Simulation summary

1. elementary step CH$_{3}$C(CH)CH* + * → CH$_{3}$CCH* + CH* on Mo(321): optB88-vdW//rev-vdW-DF2 (remark: not checked against measurements) Δ$_{r}$E for separately adsorbed species -0.45 eV
2. bare ruthenium(0001), reaction BuNH2 → C4H10N* + H* (by C-H scission; BuNH2 = butylamine), 1.01 nm² surface unit cell: optB88-vdW//r2SCAN+rVV10 (remark: not checked against measurements) reaction energy before product desorption, relative to the separated reactants -1.63 eV
3. CH$_{3}$CCHCCH$_{2}$* → CH$_{3}$CCHCCH* + H* on Co/Si-terminated CoSi(100): rev-vdW-DF2 (remark: not checked against measurements) Δ$_{r}$E for separately adsorbed species -0.08 eV
4. the reaction ScBr3* + H* → ScBr2* + HBr* on Al/Sc-terminated Al3Sc(111): rev-vdW-DF2 (remark: this method puts whole depositions too far uphill) Δ$_{r}$E for separately adsorbed species 2.55 eV
5. CH$_{3}$CH(CH$_{3}$)NCH$_{2}$* → CH$_{3}$CH(CH$_{3}$)NCH* + H* on Al/Co-terminated CoAl(110): r2SCAN+rVV10//rev-vdW-DF2 (remark: not checked against measurements; the slab's lower magnetic state isn't used) Δ$_{r}$E for separately adsorbed species -0.55 eV
6. amorphous SiO$_{2}$ with 4.1×10¹⁴ OH/cm², reaction O-H* + HBpin → O-B(pin)* + H2 (HBpin = pinacolborane), 1.45 nm² surface unit cell: optB88-vdW//r2SCAN+rVV10 (remark: not checked against measurements; one patch of a glass that a learned potential made; the slab has a lower form) reaction energy before product desorption, relative to the separated reactants -1.06 eV, reaction energy between isolated reactants and isolated products -0.98 eV, product desorption energy 0.09 eV